Computed values

[r²SCAN] NiTi₁₁O₂₄ in C2/m: average volume per atom = 11.2 Å³ per atom